DFT results

Calculations on Li₃SrPd (P1̄, triclinic) with r²SCAN yield an average volume per atom of 23.4 Å^3/atom.